Simulation summary

Mg19Zn8N18 (I4/mmm, tetragonal) by r²SCAN -> magnetic moment 0.00 μB/atom
La4IrO7 (C2/m, monoclinic) by r²SCAN (remark: the magnetic order is undecided) -> magnetic moment 0.03 μB/atom
Mg2ZnF6 (P42/mnm) by r²SCAN -> magnetic moment 0.00 μB/atom
ZnS2 (zinc disulfide) (Pa-3, cubic) by r²SCAN -> magnetic moment 0.00 μB/atom
KAl3SnP4 (R3m) by r2SCAN+rVV10 -> magnetic moment 0.00 μB/atom
ZnAl3GeN5 (P222_1, orthorhombic) by r²SCAN -> magnetic moment 0.00 μB/atom
CaYAlGe2 (Pnma) by GGA-PBEsol -> magnetic moment 0.00 μB/atom
P2O5 (phosphorus pentoxide) (P4_12_12, tetragonal) by r²SCAN -> magnetic moment 0.00 μB/atom
BaLa2In2O7 (P4_2/mnm, tetragonal) by HSE -> magnetic moment 0.00 μB/atom
Li3CuH4 (I-42m, tetragonal) by HSE -> magnetic moment 0.00 μB/atom
kutnahorite (CaMn(CO3)2) by r2SCAN+U -> magnetic moment 0.00 μB/atom
Cu12Si3S8 (Fm-3m, cubic) by HSE -> magnetic moment 0.00 μB/atom